First-principles data

## ordered Hf₀.₅Ti₀.₅Te₂ (No. 164)
r2SCAN+D3(BJ) results
length of lattice vector a: 3.880 Å
length of lattice vector c: 26.36 Å

## Al₃CuNi₂(110) surface (No. 123), film thickness 4.1 Å
HSE03 results
remark: doubtful: it includes the strain energy of another functional's geometry
specific surface energy: 1.5 J/m^2